Computed values

Formula, Symmetry, Case, Theory, Remark, Result
Co9MnNb2, P4/mmm, -, r2SCAN with spin–orbit coupling, -, "orbital moments (spins along c, Mn) 0.015 μB; orbital moments (spins along a, Mn) 0.017 μB"
AuBi2Rh2, P4/mbm, 197Au Mössbauer parameters, DFT (r2SCAN), -, quadrupole splitting (Au) 2.08 mm/s; field gradient Vzz (Au) 19.6 ×10²¹ V/m²; field gradient's asymmetry (Au) 0.00
Ca4Nb2O9, P21/c, O interstitial (O(i)), r2SCAN with HSE06 band edges, further charges may be stable, zero phonon line (electron capture at charge -1) 2.48 eV; relaxation energy (electron capture at charge -1) 1.74 eV; mean phonon energy (electron capture at charge -1) 69 meV; lower bound on the Huang Rhys factor (electron capture at charge -1) 25.2; classical barrier to nonradiative capture (electron capture at charge -1) 0.08 eV
KCo(SeO4)2, P-3, -, r2SCAN+U, -, net magnetic moment 0.00 μB/atom
Cu2H2NaO10Se2, C2/m, -, DFT (r2SCAN), -, energy above hull 26 meV/atom; cohesive energy 3.66 eV/atom
barium zinc pyrophosphate, P-1, hole-type charge carriers, HSE06 with spin–orbit coupling, "The holes are so heavy that they may hop rather than move in bands, which the calculation assumes", highest power factor over relaxation time (300 K) 5.5 ×10¹⁰ W/(m K² s); highest power factor over relaxation time (600 K) 7.1 ×10¹⁰ W/(m K² s); highest power factor over relaxation time (900 K) 9.3 ×10¹⁰ W/(m K² s)
monoclinic CaO6Sr2W, -, hole-type charge carriers, HSE06 with spin–orbit coupling, "The holes are so heavy that they may hop rather than move in bands, which the calculation assumes", highest power factor over relaxation time (300 K) 13 ×10¹⁰ W/(m K² s); highest power factor over relaxation time (600 K) 14 ×10¹⁰ W/(m K² s); highest power factor over relaxation time (900 K) 16 ×10¹⁰ W/(m K² s)
PbS(100) with a BaGeO3(001) overlayer, -, -, r2SCAN+rVV10 with HSE06 band edges, this method missed its lab check, conduction offset (film less substrate) 1.80 eV
amorphous Ge30Sn6As5Te59, -, -, r2SCAN with HSE06's shift, "a learned potential made the glass; this method failed a lab check: Tauc gap, between like materials", theoretical Tauc gap 0.424 eV
AgMg(110) on top of Al-ended AlB2(10−14) (aluminium diboride structure), -, -, r2SCAN+rVV10, this method failed its lab check, contact angle 28 degrees
Br2ClInSn, Imm2, -, hybrid DFT (HSE06), -, theoretical band gap with spin-orbit coupling 1.01 eV; theoretical least direct gap with spin-orbit coupling 1.04 eV
TeS, P1, -, r2SCAN with spin–orbit coupling, "The undoped crystal's own electrons and holes change the coefficient by 10 μV/K or more up to 10¹⁸ per cm³ at 900 K, and the second set's often at heavier doping and lower temperature too. Those values hang on the gap, and on giving electrons and holes the same relaxation time. r2SCAN usually makes a gap too narrow. HSE06 gives these bands a gap of 1.33 eV", undoped Seebeck coefficient with scattering by density of states (600 K) -53 μV/K; undoped Seebeck coefficient with scattering by density of states (900 K) -54 μV/K
BaCuSe2, P4/nmm, -, r2SCAN+rVV10, -, lowest plasmon 12.36 eV; width of hyperbolic range 0.26 eV
IrMg2O6Rh, R3, -, DFT (r2SCAN), -, field gradient Vzz (Ir) 14.6 ×10²¹ V/m²; field gradient's asymmetry (Ir) 0.00; quadrupole coupling size (Ir) 288 MHz; highest NQR line (Ir) 144 MHz
K2LaNpTe4, P2/m, -, r2SCAN+rVV10, -, field gradient Vzz (La) 1.75 ×10²¹ V/m²; field gradient's asymmetry (La) 0.23
C13H11NSSe, P-1, -, r2SCAN+rVV10, -, mean Bader charge (H) 0.07 e
zircon-type ZrSiO4, -, F-F pair (F(O)–F(O)), hybrid DFT (HSE06), shallow levels aren't counted, highest stable charge 2 e; lowest stable charge -2 e
BiCeLi2Se4, P2/m, -, DFT (r2SCAN), -, mean Bader basin volume (Li) 4.2 Å³; mean Bader basin volume (Ce) 21.0 Å³; mean Bader basin volume (Bi) 23.3 Å³; mean Bader basin volume (Se) 36.6 Å³
V2O5(001) with a Ge4As2Te7(0001) overlayer, -, -, r2SCAN+rVV10 with HSE06 band edges, -, valence offset (film less substrate) 2.62 eV; conduction offset (film less substrate) -0.09 eV
GdFeO3-type barium zirconium sulfide, -, -, r2SCAN with spin–orbit coupling, "The undoped crystal's own electrons and holes change the coefficient by 10 μV/K or more up to 10¹⁸ per cm³ at 900 K, and the second set's often at heavier doping and lower temperature too. Those values hang on the gap, and on giving electrons and holes the same relaxation time. r2SCAN usually makes a gap too narrow. HSE06 gives these bands a gap of 1.75 eV", undoped Seebeck coefficient (600 K) -814 μV/K
Ge2La2NNb2, I4/mmm, -, DFT (r2SCAN), -, net magnetic moment 0.00 μB/atom
Au2Fe3, I4/mmm, -, r2SCAN with spin–orbit coupling, -, magnetic anisotropy constant 0.52 MJ/m³; magnetic anisotropy energy 0.077 meV per magnetic atom; magnetic anisotropy field 0.89 T; magnetic hardness parameter 0.55; bound on the energy product 420 kJ/m³
BaIrO6Te, P312, -, DFT (r2SCAN), -, rms displacement along one axis at 298 K (Ba) 0.095 Å; rms displacement along one axis at 298 K (Ir) 0.070 Å; rms displacement along one axis at 298 K (Te) 0.070 Å; rms displacement along one axis at 298 K (O) 0.096 Å
Nb9O21(PO4), I-4, "Cl on O's site, site 8g at 0.18 0.78 0.02, in the growth that favours it most", r2SCAN with HSE06 band edges, "further charges may be stable; By its imaginary polar vibration the perfect crystal would distort at 0 K, and these numbers are for the undistorted form", formation energy with Fermi level at valence band top (charge +1) -2.26 eV
gamma-manganese tetraphosphide, -, -, HSE06 with spin–orbit coupling, -, "undoped Seebeck coefficient (best conducting, 900 K) -78 μV/K"
Au2CuHfSc2Zn3, Amm2, -, DFT (r2SCAN), -, field gradient Vzz (Hf) 10.8 ×10²¹ V/m²; field gradient's asymmetry (Hf) 0.11
Pt2AuZn4, Cmmm, -, DFT (r2SCAN), -, daylight through a 10 nm film 31 %
Bi2Hf6Pt, P-62m, -, DFT (r2SCAN), -, field gradient Vzz (Pt) 25.5 ×10²¹ V/m²; field gradient's asymmetry (Pt) 0.00; field gradient Vzz (Bi) -2.28 ×10²¹ V/m²; quadrupole coupling size (Bi) 23.3 MHz; highest NQR line (Bi) 3.88 MHz
Ca2CuAu2, Immm, 197Au Mössbauer spectrum, DFT (r2SCAN), -, quadrupole splitting (Au) 3.19 mm/s; field gradient Vzz (Au) 29.9 ×10²¹ V/m²; field gradient's asymmetry (Au) 0.20
TaCo3Ga2, P4/mmm, -, DFT (r2SCAN), -, Curie Weiss temperature 31 K
Ru(0001) on top of LaScO3(010) (orthorhombic perovskite structure), -, -, r2SCAN+rVV10, this method failed a lab check: a work of adhesion's change between two substrates, work of separation 1.28 J/m²; work of adhesion (at most twice the metal's surface energy) 1.28 J/m²; contact angle 127 degrees
Si(100)/Ba2BiSbO6(01-12), -, -, r2SCAN+rVV10, -, work of separation 2.21 J/m²; interface dipole 1.22 eV